transition-state theory on optB88-vdW//r²SCAN+rVV10 run on methyl-terminated amorphous SiO2 with residual OH (2.8 Si-CH3 and 1.4 OH per nm²), a model of SiOCH, reaction AlH3(NMe3) → AlH3* + NMe3 (AlH3(NMe3) = trihydrido(trimethylamine)aluminium), 1.45 nm² cell, gas at 10 Pa (remark: r2SCAN+rVV10 missed its lab check on sticking probabilities; one patch of a glass that a learned potential made; the saddle may be that of another motion; the slab may have a lower form; with estimated vibrations) finished: log10 of net reaction events per site per second at 150 °C, disregarding competing reactions = -1.3, log10 of net reaction events per site per second at 250 °C, disregarding competing reactions = -0.8, log10 of net reaction events per site per second at 350 °C, disregarding competing reactions = -0.6, log10 of net reaction events per site per second at 450 °C, disregarding competing reactions = -0.6